Simulation summary

Formula  Functional  Remark  Result
isolated Sc atom on free-standing monolayer h-BN with a 55-77 Stone-Wales defect  rev-vdW-DF2 on r²SCAN+rVV10 geometries  the same calculation in r2SCAN+rVV10 missed its lab check; the highest hop lies on one face, not in the crossing  energy relative to the free atom (at the transition state for passing through) -1.24 eV; energy relative to an adatom on the pristine sheet (at the transition state for passing through) -0.71 eV
single V atom on free-standing monolayer 1H-MoSe2 with one Se of the top layer substituted by O  r²SCAN+rVV10  this method missed its lab check  energy relative to the free atom (at the transition state for passing through) -0.46 eV; energy relative to bulk V (at the transition state for passing through) 4.46 eV; energy relative to an adatom on the pristine sheet (at the transition state for passing through) 1.52 eV
one Se atom on free-standing monolayer 1H-MoS2 with two S vacancies, one in each face and as close as they can be  RPBE-D3(0) on r²SCAN+rVV10 geometries  r2SCAN+rVV10 missed the one such barrier measured; bonds of the sheet break open; partly strain, at r2SCAN+rVV10's lattice constant  energy relative to the free atom (at the transition state for passing through) -1.05 eV; energy relative to an adatom on the pristine sheet (at the transition state for passing through) 0.47 eV
Pb adatom on porous free-standing graphene lacking one six-atom ring, the 6 dangling-bond edge atoms each capped by one F  rev-vdW-DF2 on r²SCAN+rVV10 geometries  the same calculation in r2SCAN+rVV10 missed its lab check  energy relative to the free atom (at the transition state for passing through) 0.09 eV; energy relative to an adatom on the pristine sheet (at the transition state for passing through) 0.56 eV
one P atom on a suspended h-BN monolayer with a six-atom vacancy formed by removing one ring  r²SCAN+rVV10  not checked against measurements; roughly relaxed, and needn't be a minimum or a saddle  energy relative to the free atom (held at the neck of the widest channel) -1.79 eV
one Y atom on suspended single-layer 1H-MoSe2 with two adjacent Se2 double vacancies, each an empty column  RPBE on r²SCAN+rVV10 geometries  the same calculation in r2SCAN+rVV10 missed its lab check; the highest hop lies on one face, not in the crossing  energy relative to the free atom (at the transition state for passing through) -4.34 eV; energy relative to an adatom on the pristine sheet (at the transition state for passing through) -2.94 eV
one Si atom on free-standing graphene with a four-atom hole (one C and its three neighbours)  HSE06-D3(BJ) on r²SCAN+rVV10 geometries  r2SCAN+rVV10 missed the one such barrier measured; bonds of the sheet break open; partly strain, at r2SCAN+rVV10's lattice constant  energy relative to the free atom (at the transition state for passing through) -3.74 eV; energy relative to an adatom on the pristine sheet (at the transition state for passing through) -3.21 eV
system of one F atom and an unsupported 1H-WS2 monolayer with one vacant S site in its upper face  r²SCAN+rVV10  r2SCAN+rVV10 missed the one such barrier measured; bonds of the sheet break open  energy relative to the free atom (at the transition state for passing through) 2.01 eV; energy relative to ½ F2 (at the transition state for passing through) 2.85 eV; energy relative to an adatom on the pristine sheet (at the transition state for passing through) 3.32 eV